Computed values

When a neutral Ca vacancy in Ba3CaMg2 [P4/mmm] (24-atom cell) is calculated with r²SCAN+SOC, the near-Fermi-level density of states (DOS, window half-width ≈ 0.4 eV) is 1.111 states/eV per atom.